DFT results

## Si3Ge:V (P-4m2, [V] = 7.5×10²⁰ cm⁻³, 2.08% of Si sites), ordered (non-random) alloy, ordered array of neutral dopants, site adjacent to 2 Si and 2 Ge atoms, undoped-host r2SCAN cell, site point group C2v, SOC off
LAK on r²SCAN geometries results
remark: not checked against measurements; another form is close in energy, and other methods may prefer it; one dopant per cell can't show mixed charge states
number of itinerant carriers in the host bands per dopant: 0.00

## Al diffusion along the Σ5 (001) twist grain boundary in fcc Cu
RPBE results
remark: the same calculation in r2SCAN missed its lab check
migration energy of the Al–vacancy pair on Cu sites along [310]: 0.32 eV